Simulation summary

We ran DFT-r2SCAN on monoclinic intermetallic Mg2Pd2Ga3 (C2/m, #12) and found that its Vzz at the Mg nucleus is -1.42 ×10²¹ V/m², its (Vxx − Vyy)/Vzz at the Mg site is 0.50, its unsigned quadrupole coupling constant (QCC) of Mg is 6.82 MHz, its highest NQR transition frequency for Mg is 1.96 MHz, its Vzz at the Pd nucleus is -6.15 ×10²¹ V/m² and its (Vxx − Vyy)/Vzz at the Pd site is 0.93. We ran DFT-r2SCAN on tetragonal intermetallic Sc2Au2Ga (P4/mbm, #127) and found that its Sc 3d partial density of states at the Fermi level per eV per Sc atom is 0.82, its Au 5d partial density of states at the Fermi level per eV per Au atom is 0.069, its Ga 4s partial density of states at the Fermi level per eV per Ga atom is 0.034 and its Ga 4p partial density of states at the Fermi level per eV per Ga atom is 0.40. We ran DFT-HSE06 on Li6CrCl8 (I4/mmm) and found that its largest absolute integrated magnetization in any Cr atomic sphere is 3.47 μB. We ran DFT-r2SCAN on orthorhombic intermetallic TiV2Pd (Ama2, #40) and found that its Vzz at the Ti nucleus is 3.80 ×10²¹ V/m², its (Vxx − Vyy)/Vzz at the Ti site is 0.15, its unsigned quadrupole coupling constant (QCC) of Ti is 22.7 MHz, its highest NQR transition frequency for Ti is 4.86 MHz, its Vzz at the Pd nucleus is -1.03 ×10²¹ V/m² and its (Vxx − Vyy)/Vzz at the Pd site is 0.56. We ran r²SCAN+rVV10 on rhombohedral sodium thallium silver chloride (Na2TlAgCl6) (R3, #146) and found that its V/N is 24.6 Å^3/atom. When Ba2Cu2AlF12 (P-1) is calculated with DFT-r2SCAN, the electron density-of-states effective mass is 14 m_0, the 300 K effective density of conduction-band states NC is 1.3e+21 cm⁻³, the gap to the next-higher conduction band in the same spin channel is 0.73 eV, the mh is 15 m_0, the hole DOS effective mass is 11 m_0 and the NV (300 K) is 9e+20 cm⁻³. We ran DFT-r2SCAN on orthorhombic intermetallic Ca3Hg (Pnma, #62) and found that its single-crystal elastic constant C11 is 36.0 GPa, its single-crystal elastic constant C12 is 23.7 GPa, its single-crystal elastic constant C13 is 23.5 GPa, its single-crystal elastic constant C22 is 36.9 GPa, its single-crystal elastic constant C23 is 11.8 GPa and its single-crystal elastic constant C33 is 36.6 GPa. When BaAcAlSe4 (P21/m) is calculated with r²SCAN+rVV10, the E_f is -1.97 eV atom⁻¹. When Rh4IrIn5 (P4/mmm) is calculated with DFT-r2SCAN, the mean imaginary dielectric constant ε₂ due to interband transitions at wavelengths of 800 to 2500 nm is 18. We ran DFT-r2SCAN on tetragonal intermetallic NbVIr2 (P4/mmm, #123) and found that its d(log moment)/d(log volume) is 2.31 and its bulk modulus under hydrostatic loading is 279 GPa. We ran DFT-r2SCAN on rhombohedral NSScZr (R3m, #160) and found that its density of electronic states at εF is 0.15 per eV per atom. We ran DFT-r2SCAN on Au2PbBi (Amm2) and found that its unscreened plasma frequency is 7.08 eV, its rms band velocity at the Fermi level is 10.6 ×10⁵ m/s, its interconnect figure of merit ρλ is 10.8 ×10⁻¹⁶ Ω m², its smallest principal plasma frequency is 6.19 eV, its largest principal plasma frequency is 7.83 eV and its product of resistivity and electron mean free path along the most favourable axis is 9.22 ×10⁻¹⁶ Ω m².